At the DFT-r2SCAN level, cubic cadmium peroxide (space group Pa$\bar{3}$, no. 205) shows a mean Bader atomic volume of cadmium of 14.4 Å³ and a mean Bader atomic volume of oxygen of 11.6 Å³. According to DFT-r2SCAN, Au$_{4}$Pd$_{2}$Pu (space group I4/mmm, no. 139) has a mean Bader atomic volume of plutonium of 20.0 Å³, a mean Bader atomic volume of palladium of 16.3 Å³ and a mean Bader atomic volume of gold of 19.8 Å³. At the DFT-r2SCAN level, PdY$_{6}$Si$_{2}$ (space group P$\bar{6}$2m, no. 189) shows a mean Bader atomic volume of yttrium of 19.6 Å³, a mean Bader atomic volume of palladium of 38.2 Å³ and a mean Bader atomic volume of silicon of 37.2 Å³. At the DFT-r2SCAN level, Mo$_{4}$Nd$_{2}$O$_{15}$ (space group P$\bar{1}$, no. 2) shows a mean Bader atomic volume of neodymium of 16.6 Å³, a mean Bader atomic volume of molybdenum of 10.4 Å³ and a mean Bader atomic volume of oxygen of 16.3 Å³. At the DFT-r2SCAN level, InPtRhLa (space group P$\bar{6}$m2, no. 187) shows a mean Bader atomic volume of lanthanum of 21.0 Å³, a mean Bader atomic volume of rhodium of 21.4 Å³, a mean Bader atomic volume of platinum of 24.4 Å³ and a mean Bader atomic volume of indium of 19.3 Å³. At the r2SCAN+rVV10 level, Rb3TlO2 (space group Pmmn) shows a mean Bader atomic volume of rubidium of 28.5 Å³, a mean Bader atomic volume of thallium of 39.7 Å³ and a mean Bader atomic volume of oxygen of 18.4 Å³. At the r2SCAN+rVV10 level, CaLa6Se8 (space group Fm-3m) shows a mean Bader atomic volume of calcium of 13.7 Å³, a mean Bader atomic volume of lanthanum of 23.2 Å³ and a mean Bader atomic volume of selenium of 36.1 Å³. At the DFT-r2SCAN level, Ni$_{12}$Zr (space group I4/mmm, no. 139) shows a mean Bader atomic volume of zirconium of 13.1 Å³ and a mean Bader atomic volume of nickel of 11.3 Å³. At the DFT-r2SCAN level, SnAu$_{6}$Mg$_{2}$ (space group C2/m, no. 12) shows a mean Bader atomic volume of magnesium of 5.7 Å³, a mean Bader atomic volume of gold of 22.0 Å³ and a mean Bader atomic volume of tin of 19.7 Å³. At the DFT-r2SCAN level, ZnPt$_{5}$Nb (space group P4/mmm, no. 123) shows a mean Bader atomic volume of niobium of 11.4 Å³, a mean Bader atomic volume of platinum of 18.0 Å³ and a mean Bader atomic volume of zinc of 10.2 Å³. According to r2SCAN+rVV10, SnAg$_{2}$BaSe$_{4}$ (space group I222, no. 23) has a mean Bader atomic volume of silver of 22.6 Å³, a mean Bader atomic volume of barium of 27.6 Å³, a mean Bader atomic volume of tin of 19.7 Å³ and a mean Bader atomic volume of selenium of 32.4 Å³. At the DFT-r2SCAN level, SnIn$_{4}$Au$_{5}$ (space group I4/m, no. 87) shows a mean Bader atomic volume of gold of 26.5 Å³, a mean Bader atomic volume of indium of 19.2 Å³ and a mean Bader atomic volume of tin of 20.4 Å³. At the r2SCAN+rVV10 level, C$_{4}$H$_{4}$CdN$_{4}$O$_{6}$ (space group P2$_{1}$/c, no. 14) shows a mean Bader atomic volume of cadmium of 14.4 Å³, a mean Bader atomic volume of carbon of 9.3 Å³, a mean Bader atomic volume of oxygen of 15.0 Å³, a mean Bader atomic volume of nitrogen of 9.5 Å³ and a mean Bader atomic volume of hydrogen of 5.3 Å³. According to r2SCAN+U, Na3CrCl6 (space group P-31c) has a mean Bader atomic volume of sodium of 9.4 Å³, a mean Bader atomic volume of chromium of 9.2 Å³ and a mean Bader atomic volume of chlorine of 33.2 Å³. According to DFT-r2SCAN, ordered AgTe$_{0.5}$Se$_{1.5}$ (space group Immm, no. 71) has a mean Bader atomic volume of silver of 19.1 Å³, a mean Bader atomic volume of tellurium of 23.5 Å³ and a mean Bader atomic volume of selenium of 24.9 Å³. At the DFT-r2SCAN level, ordered K$_{0.25}$Na$_{0.5}$Li$_{0.25}$H (space group Cmcm, no. 63) shows a mean Bader atomic volume of potassium of 21.8 Å³, a mean Bader atomic volume of sodium of 10.0 Å³, a mean Bader atomic volume of lithium of 3.8 Å³ and a mean Bader atomic volume of hydrogen of 18.0 Å³.